Task: estimate the ωB97M-V/SMD//B3LYP-D4 result for the second intermediate in the aqueous cleavage of the Si-Si bond of SiH2(OH)-SiH(SiH3)2 (a cluster model of silicon) by F⁻ (3 further explicit waters, etchant at 1 mol/L, associative path; at this point: with the bond broken and a new group on the center).
Answer: IAO atomic charge at the Si centre 1.44 e, partial charge on the leaving silicon from intrinsic atomic orbital analysis -0.45 e and Wiberg bond order (WBO) of the new silicon–fluorine bond 0.58

Q: What does harmonic transition-state theory on rev-vdW-DF2 give for cyclo[CH₂CH₂CHCHCH]* → CpH* + H* on Mo(111) (remark: this method missed its lab check on barriers)?
A: The lg(k_fwd/s⁻¹) at 200 °C is 11.8, the lg(k_fwd/s⁻¹) at 300 °C is 12.1, the lg(k_fwd/s⁻¹) at 400 °C is 12.2 and the log10 of the reverse reaction rate per site in s⁻¹ at unit coverages and 300 °C is 8.3.

Task: estimate the ωB97X-D3(BJ) result for gaseous Mo(OEt) (name: ethoxomolybdenum).
Answer: energy of zero-point vibrations 1.896 eV

Task: estimate the RPBE//rev-vdW-DF2 result for the reaction CH3NH* → CH3N* + H* on Co/Si-terminated CoSi(100).
Answer: activation energy from the adsorbed reactant 1.54 eV

Q: What does HSE06 give for an O vacancy near the interface of amorphous Al2O3 on amorphous InGa3Zn2O8 (1.2 Å into the amorphous Al2O3 from interface 1) (remark: one site in one model; one charge is only metastable; a nearby site is lower; a lower state of another sort isn't counted; includes a wider rearrangement of the stack; a lower structure may be missing; this method missed its lab check)?
A: The trap energy E_T − E_V for the +2/+1 transition, with respect to the a-InGa₃Zn₂O₈ valence band is 3.53 eV and the trap energy E_T − E_V for the +2/0 transition, with respect to the a-InGa₃Zn₂O₈ valence band is 3.11 eV.

Q: What does transition-state theory on ωB97M-V//r2SCAN+rVV10 give for the reaction [C4H10O3P]H* + HfCl4 → [C4H10O3P]HfCl3* + HCl at a full inhibitor layer of butylphosphonic acid (bound by BuPO3H2 + OH* → PC4H10O3* + H2O; 3.4 per nm²), less one molecule per cell, on amorphous TiO2 with 4.1 OH per nm² (1.46 nm² cell, gas at 10 Pa) (remark: not checked against measurements; an unconfirmed saddle; one patch of a glass that a learned potential made; the reference layer relaxed to a lower form; with estimated vibrations)?
A: The Arrhenius activation energy E_a with the adsorbed state as initial state, T = 250 °C is 0.73 eV, the decadic logarithm of the rate coefficient in s⁻¹ for reaction out of the adsorbed state at 250 °C is 6.1, the log10(k_rev/s⁻¹) at 250 °C is 11.3 and the decadic logarithm of the reaction probability per incident molecule at 250 °C is 0.0.

Task: estimate the r2SCAN result for Ge substituting for N at the I2 intrinsic stacking fault on (0001) in GaN (gallium nitride) (P6₃mc) (q = -1) (remark: not checked against measurements).
Answer: dopant segregation energy at the site closest to the fault plane, taken from the side of the polar fault with the lower dopant energy, negative values meaning segregation is favored -0.023 eV and minimum segregation energy over sites near the planar fault, for the side of the polar fault on which the defect has the lower energy, negative if bound to the fault -0.049 eV

Q: What does r2SCAN + Boltzmann transport with electron-phonon scattering give for ZrGa (I4₁/amd) (remark: this method missed its lab check)?
A: The a-axis phonon-limited resistivity at 295 K is 25.3 μΩ·cm, the ρ_ph along the c axis at 295 K is 65.2 μΩ·cm, the resistivity due to phonon scattering at T = 295 K (1/σ_avg, with σ averaged over directions) is 31.8 μΩ·cm and the electron mean free path λ at 295 K, from the ρλ product and the phonon-limited resistivity is 6.28 nm.

Q: What does rev-vdW-DF2 give for SiFCH₃ adsorbed on the (101̄2) facet of TaSi₂ with Si as the terminating layer?
A: The shortest Si(adsorbate)–Si(surface) bond length is 2.40 Å, the d_min(Si–Ta), adsorbate Si to surface Ta is 2.58 Å, the intra-adsorbate C–H bond length is 1.10 Å, the intra-adsorbate C–Si bond length is 1.87 Å and the intra-adsorbate Si–F bond length is 1.63 Å.

Task: estimate the harmonic transition-state theory on rev-vdW-DF2 result for CH₃N(C)CHC* → CH₃NC* + CHC* on Al/Co-terminated CoAl(110) (remark: this method missed its lab check on barriers; a much lower path may exist).
Answer: log10 of the reverse reaction rate per site in s⁻¹ at unit coverages and 300 °C 2.3

Task: estimate the B2GP-PLYP-D3(BJ)//ωB97X-D3(BJ) result for the gas-phase ion-pair formation e⁻ + MoO(OMe) → MoO⁻ + OCH3⁺ (rearranged) + e⁻ (remark: not checked against measurements; a ground state's spin is unsure).
Answer: thermodynamic threshold (T = 0 K) 10.76 eV

Q: What does ωB97M-V//PBE0-D3(BJ) give for the gas-phase reaction BMe2(OtBu) → BMe2 + OtBu (remark: not checked against measurements)?
A: The BDE at 298 K is 565.8 kJ mol⁻¹, the ΔG_rxn at 298 K and 1 bar is 509 kJ mol⁻¹, the ΔG_rxn at 500 K and 1 bar is 468 kJ mol⁻¹ and the ΔG_rxn at 700 K and 1 bar is 429 kJ mol⁻¹.

Task: estimate the RPBE on rescaled rev-vdW-DF2 geometries result for substitutional Ge at the Al site 2.1 Å below the Al/Ni-terminated NiAl(110) surface (remark: the same calculation in rev-vdW-DF2 missed its lab check on pure metals).
Answer: substitution energy of Ge for Al relative to bulk Ge and bulk Al 0.97 eV and segregation energy E_seg with respect to the same type of site at a depth of 4.2 Å (negative if this site is favoured) -0.12 eV

Task: estimate the PBEsol ΔSCF on r2SCAN geometries result for the F-Sn pair (Fᵢ–Sn_{Si}) in diamond cubic silicon (charge -1, atom: Si with 1 F at 1.82 Å, 3 Si at 2.36 Å and 1 Sn at 2.61 Å, 1.8 Å from the defect) (remark: such values missed their lab check; one k-point can split like atoms by about 0.3 eV; the frozen core may make Si's shifts 10 to 20% too large).
Answer: Si 2p core-level shift relative to the perfect crystal -0.07 eV

Task: estimate the r2SCAN ΔSCF result for the P-P pair (P_{Si}–P_{Si}) in beta-silicon nitride (charge 0, atom: P with 3 N at 1.72 to 1.77 Å, part of the defect) (remark: such values missed their lab check, which had only other elements).
Answer: P 2p core-level binding energy shift relative to substitutional P on the Si site in charge state +1 -3.01 eV, initial-state component of the P 2p XPS chemical shift, referenced to phosphorus substituting for silicon in the +1 charge state -2.95 eV and final-state component of the P 2p CLS (vs. P_Si with q = +1) -0.06 eV

Task: estimate the r2SCAN + spin-orbit coupling + Boltzmann transport with a constant mean free path result for Pd₅AgP (P4/mmm) (r2SCAN-relaxed structure) (remark: the same calculation in r2SCAN missed its lab check).
Answer: ordinary low-field Hall coefficient R_H for B ∥ a at 295 K (negative for electrons) -2.51 ×10⁻¹⁰ m³/C, R_H (ordinary, B → 0, B ∥ c, T = 295 K, negative if electron-like) -0.369 ×10⁻¹⁰ m³/C and low-field ordinary Hall constant at 295 K, averaged over field directions (positive if hole-like) -1.79 ×10⁻¹⁰ m³/C